{"formula": "huntite-type YSc₃(BO₃)₄", "xc": "r2SCAN meta-GGA", "valence-band hole effective mass within the ab plane [m_0]": 4.2, "c-axis hole effective mass [m_0]": 3.7}
{"formula": "Sr₇Ir₄O₁₉", "sg": "No. 2", "xc": "r2SCAN meta-GGA", "m* of holes at 15° from the normal to (001) [m_0]": 14, "hole eff. mass (3° from [110]) [m_0]": 26}
{"formula": "Tc(CO)₃(OH)·H₂O", "sg": "No. 82", "xc": "r2SCAN+rVV10", "valence-band hole effective mass within the ab plane [m_0]": 38}
{"formula": "Ca₃Al₃SbSi₂O₁₄", "sg": "No. 150", "xc": "r2SCAN meta-GGA", "valence-band hole effective mass within the ab plane [m_0]": 10, "c-axis hole effective mass [m_0]": 5.1}
{"formula": "C16H16ClNO3S", "sg": "P21", "xc": "r2SCAN+rVV10", "mh* along a [m_0]": 6.0, "out-of-plane hole effective mass (⊥ ab) [m_0]": 16}
{"formula": "Y₃Ag₃HfTe₈", "sg": "No. 166", "xc": "r2SCAN+rVV10", "valence-band hole effective mass within the ab plane [m_0]": 0.23, "c-axis hole effective mass [m_0]": 0.87}
{"formula": "NaSb₃O₄Cl₂", "sg": "No. 38", "xc": "r2SCAN meta-GGA", "hole effective mass along the b axis [m_0]": 0.72, "mh* along a [m_0]": 1.3, "c-axis hole effective mass [m_0]": 3.1}
{"formula": "AgBiSe₂", "sg": "No. 166", "xc": "r2SCAN+rVV10", "valence-band hole effective mass within the ab plane [m_0]": 1.1, "c-axis hole effective mass [m_0]": 1.1}
{"formula": "SrMn₂(P₂O₇)₂", "sg": "No. 2", "xc": "r2SCAN+U", "valence-band hole effective mass at an angle of 5° to a [m_0]": 6.7}
{"formula": "C₁₇H₁₆N₄O₂", "sg": "No. 2", "xc": "r2SCAN+rVV10", "mh* along a [m_0]": 0.98}
{"formula": "FrCoBr₃", "sg": "No. 194", "xc": "r2SCAN+U+rVV10", "valence-band hole effective mass within the ab plane [m_0]": 2.1, "c-axis hole effective mass [m_0]": 2.4}
{"formula": "HgUO₄", "sg": "No. 65", "xc": "r2SCAN+rVV10", "hole effective mass along the b axis [m_0]": 1.6, "mh* along a [m_0]": 1.9, "c-axis hole effective mass [m_0]": 9.5}